We ran PBEsol on a film, in (101̄0) orientation, of Ti₂Ge (approx. thickness 12 Å, W instead of the outermost Ti) and found that its calculated band gap E_g is 0.00 eV.
When a Cd-for-Cu substitution in Cu₂SiS₃ (Cmc2₁) (sublattice concentration 1/12) is calculated with MS-PBEl, the net magnetic moment of the simulation cell (spin only) is 0.996 μ_B and the largest single-site spin moment (m_max) is 0.195 μ_B.